Simulation summary

Calculations on CaPdCu$_{4}$ [F-43m] with GGA-PBEsol yield an E$_{form}$ of -0.20 eV/atom.

With rMS-RPBEl, we obtain for MgCdPt$_{2}$In$_{2}$ [P-4m2] ((001) plane strained biaxially by +2%, remaining dimensions unchanged) a N(E) within ~0.2 eV of E$_{F}$ of 0.422 states/eV per atom.

With HSE, we obtain for NbRu$_{5}$ [Cmmm] an E$_{form}$ of -0.09 eV/atom.

Calculations on L12 Pt$_{3}$Sn ((001) plane strained biaxially by +2%, remaining dimensions unchanged) with GGA-PBEsol yield a theoretical band-gap energy of 0.00 eV.

With r2SCAN+D3(BJ)+SOC, we obtain for InGa$_{5}$Te$_{3}$Se$_{3}$ [Cm] (remark: doubtful: it includes the strain energy of another functional's geometry) an E$_{form}$ of -0.52 eV/atom.

With HSE06+BSE, we obtain for Zn$_{2}$SiO$_{4}$-II (P = 9 GPa) an index of refraction at 589 nm (excitons included) of 1.832. As measured, Zn2SiO4 (willemite, R-3) at ambient pressure has a refractive index of 1.691 (at 589 nm).

Calculations on CaAs$_{2}$ [P2$_{1}$/m] with PET-OMat-S (machine-learned potential) yield an E$_{form}$ of -0.73 eV/atom.

With r2SCAN+SOC, we obtain for Ti$_{4}$PdAg$_{3}$ [P4/mmm] (using the Sc$_{4}$PdAg$_{3}$ cell parameters) a N(E) within ~0.2 eV of E$_{F}$ of 0.882 states/eV per atom, a highest spin magnetic moment among all atomic sites of 1.084 μ_B and a largest orbital moment magnitude on any atom of 0.011 μ_B.